compound	symmetry	method	result
Ti2NbAl5	I4/mmm, tetragonal	PET-OMAD-S (machine-learned potential)	elastic constant C44 98.16 GPa; Poisson's ratio (Hill average) 0.229; longitudinal speed of sound in a polycrystal 7.037 km/s; transverse speed of sound in a polycrystal 4.171 km/s; elastic Debye temperature 550.0 K
PbMnWO6	P312	DFT-PBEsol	elastic constant C44 41.96 GPa; largest spin moment on one atom 2.692 μB; Poisson's ratio (Hill average) 0.308; longitudinal speed of sound in a polycrystal 4.749 km/s; transverse speed of sound in a polycrystal 2.503 km/s; elastic Debye temperature 352.5 K